Calculated properties

Within RPBE//rev-vdW-DF2, *NH2NH → *NHNH + *H over W(110) (remark: not checked against measurements) is found to have a reaction energy with each species adsorbed separately of -0.71 eV. Within r²SCAN+rVV10, a single Au adatom on θ-TaN(0001), with a full layer of NH in the places of the next N (remark: this method missed its lab check on metal adatoms; the program warned about an electronic state; the slab's magnetism may be an artefact; an idealized termination) is found to have an adsorption energy relative to the free atom (negative = bound) of -1.344 eV. Within r²SCAN, a Ga atom (bonded to 4 O; 3.84 Å from the defect) at interstitial H (charge -1; as a hydroxyl; nearest metals Ga at 2.3 Å, Zn at 2.6 Å, Ga at 2.7 Å, Zn at 2.9 Å and Zn at 3.3 Å) in amorphous In-Ga-Zn-O (In:Ga:Zn = 1:3:2) (remark: such values missed their lab check; a learned potential made the glass; metals trap two of the electrons, and in HSE06 such forms are almost never as stable as charge +1) is found to have a NQCC C_Q for Ga-71 of 9.8 MHz and an asymmetry parameter η of the electric field gradient tensor of 0.62. Within r²SCAN+rVV10, a single Mo atom on free-standing graphene with a one-ring six-atom hole (remark: this method missed its lab check) is found to have an E_b at the lowest-energy site, relative to the free atom (positive = bound) of 7.34 eV, an energy at the most stable site relative to bulk Mo of -1.35 eV and an energy at the most stable site relative to an adatom on the pristine sheet of -7.04 eV. the gas-phase ligand exchange Ni(tmeda)Cl2 + BH3 → NiH(tmeda)Cl + BH2Cl (tmeda: tetramethylethylenediamine) was studied in ωB97X-D3(BJ) (remark: a ground state's spin is unsure), where its reaction entropy change ΔS at 298 K and a pressure of 1 bar equals 23.3 J/(mol K) and its zero-point energy correction to the reaction enthalpy equals -0.8 kJ/mol. Within r²SCAN, a freestanding (110) thin film (t = 0.43 nm) of trimolybdenum silicide (Mo3Si) [Pm-3n] (5 atomic layers, both faces Si-terminated) is found to have a geometry-optimised interlayer separation (layers 1 and 2 from the top) of 0.507 angstrom, a geometry-optimised interlayer separation (layers 2 and 3 from the top) of 0.955 angstrom and a geometry-optimised interlayer separation (layers 3 and 4 from the top) of 0.955 angstrom. Within G0W0 from r²SCAN + r²SCAN relaxation energies, a Co-for-Ti substitution (Co_Ti) in tausonite (strontium titanium oxide) (remark: less sure for a partly filled d or f shell; the host's gap is unsure; not converged with the cell's size; not checked against measurements) is found to have an E(0/−1) - E_VBM of 0.94 eV. The etch step (*Ge)(*Si)(*SiH)SiF + HF(g) + H2O(g) → (*Si)(*SiH)SiF2 + *GeH + H2O(g) (HF breaking the Si-Ge back bond, with H2O as the proton's relay; Ge in place of one of the site's Si neighbours) on Si(100)-(2×1) passivated with one H per dimer atom (two per dimer) (1.18 nm² cell) was studied in rev-vdW-DF2//r²SCAN+rVV10 (remark: not checked against measurements), where its co-adsorption energy of both molecules before reaction (negative if bound) equals -0.80 eV, its ΔE_r from isolated reactants to desorbed products equals -0.58 eV, its ΔE from separated reactants to adsorbed products, prior to desorption equals -0.88 eV and its desorption energy (E_des) of the gas-phase product equals 0.30 eV. Within r²SCAN+rVV10 with PBEsol's Born charges and ε∞, zirconium-alloyed rutile TiO2 containing 1 Zr in place of Ti per 8 formula units ((110) film clamped to the lattice of MoO2, space group Cm, the ideal rutile cell's axes a ≤ b, single domain at 0 K and fixed strain) (remark: this method missed its lab check; for one orientation of the dopants; the cell is polar, so this may be a frozen ferroelectric's response; undoped rutile TiO2 comes out much too soft) is found to have a large-signal ε_r (E ⊥ film plane, ±1 MV/cm) of 73.9, an out-of-plane induced polarization at 1 MV/cm of 6.46 μC cm⁻² and an electrostatic energy density stored at 1 MV/cm along the film normal of 3.18 J/cm³. Within r²SCAN+rVV10, a full inhibitor layer of aniline (bound by aniline → C6H6N* + ½ H2) on bare WC(0001), ending in W (0.88 nm² cell, 3.4 molecules per nm²) (remark: another form of the layer is likelier) is found to have a mean nitrogen-tungsten bond length to the surface of 2.32 angstrom, a mean carbon-tungsten bond length to the surface of 2.35 angstrom, a mean Q_Bader of a molecule's largest adsorbed fragment of -1.32 e and a dipole moment change per cell with respect to the uninhibited surface (positive end outward = positive) of 1.19 e Å. Within r²SCAN+rVV10, a wurtzite ZnO(0001) capacitor with short-circuited Rh(111) electrodes (8 cation planes thick, fcc Rh strained to fit the film, abrupt single-domain model, planes counted from the interface that the polarization points away from) (remark: not checked against measurements) is found to have a local density of states at the Fermi energy in cation plane 1 of 0.036 per eV per cation, a local density of states at the Fermi energy in cation plane 2 of 0.0030 per eV per cation, a local density of states at the Fermi energy in cation plane 3 of 0.00065 per eV per cation, a local density of states at the Fermi energy in cation plane 4 of 0.00026 per eV per cation, a local density of states at the Fermi energy in cation plane 5 of 0.00035 per eV per cation and a local density of states at the Fermi energy in cation plane 6 of 0.0019 per eV per cation. the molecular O2 interstitial defect in low-density a-InGaZnO4 (4.75 g/cc) (at a site beside a void where it rests at charge 0 as a triplet O2 molecule, with O bonded to no metal, and O bonded to no metal) was studied in r²SCAN (remark: a learned potential made the glass; not checked against measurements, and a related check on crystals missed; one site in one model), where its effective correlation energy U equals 0.55 eV. PtCl2(CO) + NH3 → PtH(NH2)Cl2(CO) (gas phase, oxidative addition) was studied in CCSD(T)//ωB97X-D3(BJ) (remark: the same calculation in ωB97M-V missed its lab check on transition metals' reaction enthalpies), where its enthalpy of reaction at 298 K equals 14.2 kJ/mol. a proton bound to O at the 180° domain wall on (11-20) in R3c LiNbO3 (the Y wall, charge +1, defect at (0.25, 0.625, 0.875) of the non-polar parent's rhombohedral cell, one defect per 82 Å² of wall) was studied in LDA on r²SCAN+rVV10 geometries (remark: not checked against measurements; the defect changes its form as the wall passes; uncorrected for its images' field, which can attract the wall), where its E_bind (defect–wall, positive when attractive) equals 0.080 eV and its defect energy offset between the two domains, magnitude equals 0.011 eV. Within RPBE ΔSCF on r²SCAN+rVV10 geometries, a Cl atom (bonded to Sn) of intact adsorbed SnCl4 on clean (010)-oriented NiSi surface (Pnma convention, b shorter than a and c) (coverage 0.89 per nm²) (remark: not checked against measurements; the thin slab distorts; the surface is metastable, as it has a lower form; partly dissociated, with a bond stretched by over 18%; at best metastable, as a reacted form is lower; a charge-transfer final state, so the main line may lie higher) is found to have a BE(Cl 2p3/2) + Φ(adsorbate-free surface) − BE(Cl 2p3/2, Cl bonded to Sn in SnCl4 gas) of -3.24 eV. Interstitial P (P_i) in zinc-blende gallium(III) phosphide [F-43m] (charge 0, spin 1/2, about Cs symmetry, nucleus: Ga with 4 P at 2.36 to 2.37 Å, 5.42 Å from the atom with the most spin, mean of 2 alike) was studied in HSE06, where its site spin magnetisation (Voronoi-cell integration) equals 0.010 electrons, its site-projected net spin of s character (PAW sphere) equals 0.002 electrons and its site-projected net spin of p character (PAW sphere) equals 0.007 electrons. Within B2GP-PLYP-D3(BJ)//ωB97X-D3(BJ), the gas-phase dissociative ionization e⁻ + SiCpH → SiH⁺ + Cp + 2 e⁻ (remark: not checked against measurements) is found to have a thermodynamic threshold (T = 0 K) of 11.00 eV. Within rev-vdW-DF2, Mo(OH)Cl4 on Mo(110) (remark: this method missed its lab check; some starts fell apart, so it may be short-lived) is found to have an energy of formation from Mo(s), HCl(g), H2O(g) and H2(g) of -6.59 eV. Within optB88-vdW//rev-vdW-DF2, the reaction SiFN(CH3)2* → SiN(CH3)2* + F* on Co/Si-terminated CoSi(100) (remark: the same calculation in rev-vdW-DF2 missed its lab check) is found to have an activation energy from the adsorbed reactant of 0.71 eV. the Si–C bond-breaking reaction of Si(CH2SiH3)(OH)2-CH2SiH3 (a cluster modeling SiC or SiCO) with F⁻ in water (3 further explicit waters, etchant at 1 mol/L, associative path) was studied in B3LYP-D4/C-PCM (remark: this method missed its lab check), where its ΔG at 25 °C from the lower to the upper of the two points defining the ωB97M-V barrier equals 165.0 kJ/mol. An O atom (bonded to 2 Si at 1.59 to 1.72 Å with an angle of 130°; 2.3 Å from the defect's centre; 1.2 Å into the amorphous SiO2 from the interface) at interstitial H (charge -1; 0.1 Å into the Si from the interface) in a stack of SiO2 on Si(110) was studied in r²SCAN ΔSCF on HSE06 geometries (remark: atoms' shifts narrowly missed their lab check; one small model of the interface), where its O 1s core-level shift (CLS) referenced to the same atom in the defect-free cell equals -1.28 eV. the gas-phase dissociation GaH(OH)⁻ → GaH + OH⁻ was studied in ωB97M-V//ωB97X-D3(BJ) (remark: not checked against measurements), where its dissociation energy at 0 K equals 2.58 eV. wurtzite AlN with 8.33% Mg and 8.33% Ti on the cation sublattice ((0001) film at -3% biaxial strain, one quasi-random Al40Mg4Ti4N48 cell) was studied in HSE06 on r²SCAN+rVV10 geometries (remark: this method missed its lab check), where its calculated E_gap (counting any defect levels) equals 3.2 eV. the gas-phase reaction IrI3 + H2 → IrHI2 + HI was studied in r²SCAN-D4//PBE0-D3(BJ) (remark: not checked against measurements; a ground state's spin is unsure), where its reaction enthalpy at 298 K equals 33.7 kJ/mol. Within B3LYP-D4/C-PCM, the aqueous cleavage of the Si-O bond of Si(OH)3-OSi(OH)F2 (a cluster model of SiO2) by acid hydrolysis with H3O⁺ (3 further explicit waters, etchant at 1 mol/L, associative path) (remark: this method missed its lab check; probably too high, as the hydronium must stay beside the bond) is found to have a ΔG at 25 °C from the lower to the upper of the two points defining the ωB97M-V barrier of 94.1 kJ/mol. A Pt-for-Si substitution (Pt_Si) in 4H-silicon carbide (4H polytype, hexagonal (h) Si site, charge +2, no free-carrier scattering, averaged over directions) was studied in r²SCAN + T-matrix and Boltzmann transport (remark: this method missed its lab check on dopants that give free carriers; the defect's scattering is probably a little low; rough, as it's largely extrapolated to long waves), where its k_L (300 K, defect conc. 1e21 cm⁻³) equals 36.7 W/(m·K). wurtzite AlN with 8.33% Ca and 4.17% Ta on the cation sublattice (stress-free, one quasi-random Al42Ca4Ta2N48 cell) was studied in r²SCAN+rVV10, where its volume/cation equals 21.99 Å³, its c/a equals 1.584 and its mean u parameter equals 0.3842. Within r²SCAN+rVV10 on rescaled rev-vdW-DF2 geometries, C in place of one Ti atom 0.2 Å below the TiN(100) surface (C relaxes off the site) (remark: the same calculation in rev-vdW-DF2 missed its lab check on pure metals; a host atom moved far off its site) is found to have an E_sub (C from CH4(g) − 2 H2(g), Ti to Ti(s)) of 6.55 eV. the reaction AlClF* → AlF* + Cl* on Al/Ir-terminated IrAl(110) was studied in RPBE//rev-vdW-DF2 (remark: this method puts whole depositions too far uphill), where its reaction energy with each species adsorbed separately equals 0.36 eV. *CH3C(CH2)O → *CH3C(CH)O + *H over Ru(0001) was studied in RPBE//rev-vdW-DF2 (remark: not checked against measurements), where its reaction energy with each species adsorbed separately equals -0.52 eV. The reaction O-H* + Ti(NMe2)4 → O-Ti(NMe2)3* + HNMe2 (Ti(NMe2)4 = tetrakis(dimethylamido)titanium) on SiOCH model surface of methylated a-SiO2 (2.8 Si-CH3/nm², 1.4 OH/nm²) (1.45 nm² cell, gas at 10 Pa) was studied in transition-state theory on r²SCAN+rVV10 (remark: this method missed its lab check on sticking probabilities; an upper limit; no saddle was found; one patch of a glass that a learned potential made; the slab may have a lower form), where its log10 of the reaction probability per impingement at T = 250 °C equals 0.0. Within PBE0-D3(BJ)//ωB97X-D3(BJ), the gas-phase dissociation GeFBr → GeF + Br (remark: not checked against measurements) is found to have a dissociation energy at 0 K of 3.64 eV.